DFT results

gas-phase dissociative ionization e⁻ + GaMeF → GaF⁺ + CH3 + 2 e⁻ / PBE0-D3(BJ)//ωB97X-D3(BJ) (remark: not checked against measurements) / thermochemical threshold at 0 K: 11.27 eV
dissociative attachment (e + XeF → Xe + F⁻, gas phase) / B2GP-PLYP-D3(BJ)//ωB97X-D3(BJ) (remark: not checked against measurements) / thermochemical threshold at 0 K: -3.24 eV